crystal  space group  system  theory  remark  result
SiH4 adsorbed on amorphous HfO2 with 6.7 OH per nm²  -  coverage 0.84 per nm², intact  r2SCAN+rVV10  one small patch, and a learned potential made the glass  net Bader charge on the adsorbate 0.00 e; vacuum level shift on adsorption -0.04 eV
β-Si3N4(0001) with 6.0 OH and 6.0 NH per nm²  -  reaction O-H* + RuCpEt(CO)2 → O-Ru(C5H5)(CO)2* + C2H6 (RuCpEt(CO)2 = dicarbonyl(cyclopentadienyl)(ethyl)ruthenium), 1.50 nm² cell, gas at 10 Pa  transition-state theory on HSE06-D3(BJ)//r2SCAN+rVV10  r2SCAN+rVV10 missed its lab check on sticking probabilities; the slab has a lower form  Arrhenius activation energy of the reaction from the adsorbed state (250 °C) 1.23 eV; log10 of the rate constant of the reaction from the adsorbed state in s⁻¹ (250 °C) 0.6; log10 of the reverse rate constant in s⁻¹ (250 °C) -5.0; log10 of the reaction probability per collision (250 °C) -11.2
deposition of NbSi2(s) from NbF5(g) and 13/4 Si3H8(g), releasing 5/4 SiF4(g) and 13/2 SiH4(g)  -  -  r2SCAN+rVV10//rev-vdW-DF2  this method missed its lab check, putting depositions too far uphill  electronic reaction energy -4.58 eV; reaction free energy with each gas at 1 bar (200 °C) -5.90 eV; reaction free energy with each gas at 1 bar (300 °C) -6.14 eV; reaction free energy with each gas at 1 bar (400 °C) -6.37 eV
methylated amorphous SiO2 (a model of SiOCH), with 2.8 Si-CH3 and 1.4 OH per nm²  -  reaction O-H* + Hf(MeCp)2Me2 → O-Hf(MeCp)2Me* + CH4 (Hf(MeCp)2Me2 = dimethylbis(methylcyclopentadienyl)hafnium), 1.45 nm² cell  r2SCAN+rVV10  one patch of a glass that a learned potential made; the slab may have a lower form  H-C distance at the transition state (a bond that the reaction forms) 1.51 Å; Hf-O distance at the transition state (a bond that the reaction forms) 2.54 Å; O-H distance at the transition state (a bond that the reaction breaks) 1.11 Å; Hf-C distance at the transition state (a bond that the reaction breaks) 2.43 Å; lower bound on the transition state's imaginary frequency 399 cm-1; zero-point correction to the transition-state energy (relative to the separated reactants) -0.01 eV
S in place of Ti at the (113) twin boundary in C54-phase TiSi2  -  2.79 solute atoms per nm², with a the shortest axis and c the longest  DFT (r2SCAN)  -  shortest S-Ti distance 2.41 Å; shortest S-Si distance 2.43 Å; Bader charge of the S solute -1.03 e; expansion normal to the boundary, relative to the clean one 0.05 Å
clean GaN(11-20) surface  -  reaction GaCl(g) → GaCl* (adsorption of a growth species), 1.14 nm² cell  rev-vdW-DF2//r2SCAN+rVV10  not checked against measurements  adsorption energy (negative if bound) -1.69 eV
amorphous multicomponent oxide with In, Ga and Zn cations in a mole ratio of 3:2:1  -  O atom (of those within 4 Å) whose 1s level changes most at an O vacancy holding one H (charge +1)  HSE06 ΔSCF on r2SCAN geometries  not checked against measurements; a learned potential made the glass; without the cell's charged background, about 0.2 eV higher per unit of positive charge; some sites include a lasting rearrangement of the glass  core-level O 1s binding-energy shift (relative to its element's mean in the defect-free film, mean over 6 sites) 0.78 eV; core-level O 1s binding-energy shift (relative to its element's mean in the defect-free film, lowest of 6 sites) -0.18 eV; core-level O 1s binding-energy shift (relative to its element's mean in the defect-free film, highest of 6 sites) 1.63 eV
gaseous OsI3  -  name: osmium triiodide  binary-encounter-Bethe (BEB) theory on Hartree-Fock orbitals with an ωB97M-V threshold  not checked against measurements; Hartree-Fock's electronic state may differ from DFT's  total electron-impact ionization cross section at 70 eV 19.4 Å²; total electron-impact ionization cross section at 100 eV 18.0 Å²; total electron-impact ionization cross section at 200 eV 13.4 Å²; total electron-impact ionization cross section at 500 eV 7.51 Å²; total electron-impact ionization cross section at 1000 eV 4.47 Å²
amorphous InGaZnO4 of low density (4.75 g/cm³)  -  Zn atom (bonded to 4 O at 1.92 to 2.07 Å), defect-free, quenched sample 8  HSE06 on r2SCAN geometries  such values missed their lab check; a learned potential made the glass  quadrupole coupling C_Q of ⁶⁷Zn 22.6 MHz
clean AlN(10-10) surface  -  reaction Al(CH3)3(g) → Al(CH3)2* + CH3* (dissociative adsorption; Al(CH3)2 goes to the N atom and CH3 to the Al atom) at two bonded surface atoms (bare Al and bare N), 1.23 nm² cell  r2SCAN+rVV10  -  zero-point correction to the activation barrier (from the adsorbed state) -0.01 eV; zero-point correction to the transition-state energy (relative to the separated reactants) 0.06 eV; zero-point correction to the adsorption energy before reaction 0.07 eV; zero-point correction to the reaction energy (from the separated reactants to the product) 0.09 eV
a-Al2O3 functionalized with OH at 7.2 groups/nm²  -  O atom (bonded to H and C, and to Al of the surface) of intact adsorbed MeOH, coverage 0.90 per nm²  r2SCAN on r2SCAN+rVV10 geometries  one small patch, and a learned potential made the glass; the surface is metastable, as it has a lower form  Bader charge of O (ground state) -1.24 e; Bader charge of O (with the core hole, counting its charge) -0.79 e; adsorbate's gain of Bader electrons with the core hole (which overstates the charge transfer) 0.12
gaseous PhMe  -  10 Pa in 100 Pa of N2  unimolecular rate theory on r2SCAN-D4//PBE0-D3(BJ)  the same calculation in ωB97M-V missed its lab check on main-group rates; faster routes may be missing  log10 of an upper bound on the total one-step unimolecular decomposition rate in s⁻¹ (100 °C) -33.3; log10 of an upper bound on the total one-step unimolecular decomposition rate in s⁻¹ (200 °C) -22.8; log10 of an upper bound on the total one-step unimolecular decomposition rate in s⁻¹ (300 °C) -15.9; log10 of an upper bound on the total one-step unimolecular decomposition rate in s⁻¹ (400 °C) -11.1; temperature at which an upper bound on the total one-step unimolecular decomposition rate reaches 0.01 s⁻¹ 715 °C
the transition state for diffusion of C into the Si-terminated tetragonal WSi2(112) surface  -  1.2 C atoms/nm², between its most stable site on the surface and that up to 2.15 Å deep  rev-vdW-DF2  -  largest displacement of a host atom 1.39 Å; strain energy of the host lattice 2.09 eV
wet-etch step in which HF in water breaks the Ge-H bond of Ge(OH)3-H  -  3 further explicit waters, etchant at 1 mol/L, associative path  DLPNO-CCSD(T)/CBS//B3LYP-D4 plus ωB97M-V/SMD solvation  this method missed its lab check; the change with temperature is unreliable; ωB97M-V's barriers for Ge and SiGe are far above those from measured etch rates  log10 of the Eyring rate per bond in s⁻¹ (80 °C, 1 mol/L of etchant) -8.6
C2H2 adsorbed on Mo(321)  -  -  r2SCAN+rVV10//rev-vdW-DF2  the same calculation in rev-vdW-DF2 missed its lab check  adsorption energy (negative if bound) -4.17 eV; formation energy (against CH4(g) and H2(g)) 0.74 eV
(001)-oriented polar orthorhombic Hf0.5Zr0.5O2 (space group Pca2_1) between short-circuited (110)-oriented tungsten electrodes  -  8 cation planes thick, ordered alloy, bcc W strained to fit the film, abrupt single-domain model, polarization counted from cubic fluorite, with Ta in place of all the outermost cations and 1/2 O added for each outermost cation at its top interface, polarized away from the top interface  RPBE on r2SCAN+rVV10 geometries  the same calculation in HSE06 missed its lab check  electron barrier (interface that the polarization points away from) 1.73 eV; electron barrier (interface that the polarization points toward) 1.77 eV; hole barrier (interface that the polarization points away from) 2.47 eV; hole barrier (interface that the polarization points toward) 2.43 eV
hexagonal Ru  #194  under a constant hydrostatic tension of 2 GPa, in tension along [2-1-10], other stresses relaxed, stress and strain counted from the hydrostatic state  RPBE  -  true tensile stress (at 13.8% tensile strain) 26.2 GPa; true tensile stress (at 15% tensile strain) 24.8 GPa
CH3NC(CH3)NCH2 adsorbed on Rh(111)  -  -  detailed balance with unit sticking on RPBE//rev-vdW-DF2  the same calculation in rev-vdW-DF2 missed its lab check on binding energies  log10 of the desorption rate constant in s⁻¹ (200 °C) 5.0; log10 of the desorption rate constant in s⁻¹ (300 °C) 7.4; log10 of the desorption rate constant in s⁻¹ (400 °C) 9.1
Al-doped, O-deficient tetragonal HfO2 (P42/nmc) with Al on 12.5% of cation sites and compensating vacancies on 3.12% of O sites  -  clamped to the polar phase's (001) plane at +2% biaxial strain, in its own lowest orientation, one quasi-random Hf28Al4O62 cell  r2SCAN+rVV10  this method missed its lab check; the tetragonal cell is distorted, and is tetragonal only on average  mean static permittivity (at fixed strain) 25.5; static permittivity normal to the film (at fixed strain, with its fourfold axis in the film's plane) 26.6; lowest principal static permittivity (at fixed strain) 18.3; middle principal static permittivity (at fixed strain) 25.8; highest principal static permittivity (at fixed strain) 32.3
gaseous BCl3(OMe2)  -  name: trichloro(dimethyl ether)boron  B2GP-PLYP-D3(BJ)//ωB97X-D3(BJ)  not checked against measurements  vertical ionization energy 10.35 eV; adiabatic ionization energy 9.80 eV; adiabatic electron affinity (the anion is in loosely held pieces) 1.77 eV
amorphous In-Ga-Zn oxide (In:Ga:Zn = 1:3:2)  -  O atom (bonded to 2 Ga and 1 Zn; to 3 Ga without the defect; 1.81 Å from the defect) at an O vacancy holding two H (charge +2; as one H on metal and a hydroxyl; the missing O was bonded to 2 Ga and 1 Zn; nearest metals Ga at 1.7 Å, Zn at 1.9 Å, Ga at 2.5 Å, Ga at 3.1 Å and In at 3.5 Å)  LAK on r2SCAN geometries  such values missed their lab check; a learned potential made the glass  quadrupole coupling C_Q of ¹⁷O 4.79 MHz
single Cu adatom on W(110) covered by one pseudomorphic Au layer  -  -  transition-state theory on RPBE with r2SCAN+rVV10's prefactor  not checked against measurements; the added element's arrangement is assumed; the prefactor is assumed, and may be tenfold off  rate per path of exchange with a surface atom (25 °C) 390000 s⁻¹; rate per path of exchange with a surface atom (100 °C) 8.7e+06 s⁻¹; rate per path of exchange with a surface atom (250 °C) 3.1e+08 s⁻¹; rate per path of exchange with a surface atom (400 °C) 2.2e+09 s⁻¹
amorphous WO3 with an OH density of 4.1 nm⁻², as a model of native W oxide  -  MoO2Cl2 adsorbed on a full inhibitor layer of bis(dimethylamino)dimethylsilane (bound by SiMe2(NMe2)2 + 2 H* → SiC4H13N* + C2H7N; 2.0 per nm²), 1.46 nm² cell, gas at 10 Pa  transition-state theory on HSE06-D3(BJ)//r2SCAN+rVV10  not checked against measurements; one patch of a glass that a learned potential made; other bonds change too; with estimated vibrations  log10 of the equilibrium fractional coverage by the intact molecule, ignoring reactions (400 °C) -7.1
AlMe2Cl adsorbed on 4H-SiC(0001), with one H on each top Si atom  -  coverage 1.02 per nm², intact  RPA@PBEsol//r2SCAN+rVV10  not checked against measurements; counts from the monomer, though the vapour can be largely dimers  adsorption energy (negative if bound) -0.25 eV